With DFT (LDA), we obtain for a neutral Pb vacancy (site 2 of 2) in Pb2NaCsBr6 (R3, no. 146) (40-atom cell, from the pure elements) (remark: doubtful: it includes the strain energy of another functional's geometry) a defect formation enthalpy ΔH_f of 3.77 eV.
With rVV10, we obtain for a nanosheet of Hf2S3Se (Pm, no. 6) (4 layers) a cleavage energy E_cl of 0.39 J m⁻².
Calculations on La4SbAs2Te (P2/m, no. 10) with SCAN+rVV10 yield a N(E) within ~0.4 eV of E_F of 0.303 states/eV per atom.
With DFT-r2SCAN, we obtain for a neutral C vacancy (site 6 of 7) in TiNb2Hf4C7 (Imm2, no. 44) (28-atom cell) a mean outward relaxation of the nearest neighbours around the defect of 0.105 Å and a largest displacement magnitude among host-lattice atoms of 0.161 Å.
Calculations on the CdCa2O3 (10-10) surface (P-3m1, no. 164) (5.9 Å film) with DFT-HSE06 yield a calculated band gap of 2.81 eV.
Calculations on InAgLaMg (F-43m, no. 216) with DFT-r2SCAN yield a unit cell dimension a of 7.364 Å, a ρ of 6.420 g/cm^3, a mean nearest-neighbor separation of 3.189 Å and a minimum nearest-neighbour distance of 3.189 Å.
With DFT-r2SCAN, we obtain for Zn8HgCdSe6Te4 (C2, no. 5) a mean atomic volume of 26.2 Å³ per atom.
Calculations on Sb on the P site (next to 2 Co, 1 Fe and 1 P) in CoFeP4 (P2/m, no. 10) (1 in 16) with DFT-r2SCAN yield a substitution energy of 1.35 eV.
With DFT-PBEsol, we obtain for Mn2Fe5 (P-1) a N(E) within ~0.4 eV of E_F of 1.164 states/eV per atom, a spin polarization near E_F of 41.40 %, a Voigt–Reuss–Hill shear modulus of 108.8 GPa, a VRH-averaged elastic modulus E of 284.0 GPa, a highest spin magnetic moment among all atomic sites of 2.149 Bohr magnetons and a Poisson's ratio (Hill) of 0.305.
With DFT-HSE06, we obtain for the (100) surface of CdZnO2 (Pna21) (14.7 Å film) a surface formation energy of 0.85 J m⁻².
Calculations on a neutral Mo vacancy in a sheet of HfMo2O8 (33-atom cell, from the pure elements) with DFT-r2SCAN yield a defect formation enthalpy ΔH_f of 12.92 eV.
With r²SCAN+D3(BJ), we obtain for GaIn3TeSe3 (Pm, no. 6) a ρ of 5.390 g/cm^3, a mean nearest-neighbor separation of 2.630 Å, a unit cell dimension a of 6.959 Å, a unit-cell parameter b of 4.032 Å, a unit-cell edge length c of 17.25 Å and a β (conventional cell) of 97.58 °.
With HSEsol, we obtain for Na2InGaSe4 (I-4) a calculated E_g (direct) of 2.490 eV.
Calculations on a (110) film of RuPtP (about 8 Å thick, with Au for the outermost Pt) with DFT-r2SCAN yield a calculated band gap of 0.00 eV.
With DFT-r2SCAN, we obtain for RhIrFe6Ti8 (I4/mmm, no. 139) (remark: doubtful) a mean atomic volume of 13.6 Å³ per atom.
With DFT-r2SCAN, we obtain for the dilanthanum triselenide (0001) surface (R-3c, no. 167) (9.8 Å film) an ionization potential (IP) of 7.08 eV.